First-principles data

DFT (r2SCAN) gives the point defect Zn$_{Mg}$ in Sn$_2$BeMgP$_4$ [I$\bar{4}$] (1 in 4) a substitutional energy of 0.5 eV.
DFT-PBEsol gives P substituting for Te (site 3 of 4) in Cd5ZnS2Te4 [P1] (1 in 8) a substitutional energy of 1.3 eV.
DFT (r2SCAN) gives the point defect Ga$_{Si}$ (site 6 of 7) in Si$_7$C$_3$Ge$_4$ [P1] (1 in 14) a substitutional energy of -0.3 eV.
hybrid DFT (HSE06) predicts that the point defect Pb$_{In}$ in H$_2$InAsO$_5$ [P$\bar{1}$] (1 in 4) has a substitutional energy of 3.1 eV.
r2SCAN+rVV10 gives the point defect Al$_{Ni}$ in NiV$_3$ [Pm$\bar{3}$n] (1 in 8) a substitutional energy of -0.1 eV.
hybrid DFT (HSE06) predicts that the point defect F$_{N}$ (next to 2 Nb, 1 Ti and 3 W) in W$_2$NbTiN$_4$ [Amm2] (1 in 12) (remark: doubtful: it includes the strain energy of another functional's geometry) has a substitutional energy of 2.3 eV.
rVV10 gives the point defect Au$_{Cu}$ in Al$_2$CuNi [Fm$\bar{3}$m] (1 in 8) a substitutional energy of 0.4 eV.
r2SCAN+rVV10 gives the point defect W$_{Ti}$ (site 2 of 2) in Ti$_4$ZrN$_2$ [R$\bar{3}$m] (1 in 16) a substitutional energy of 1.8 eV.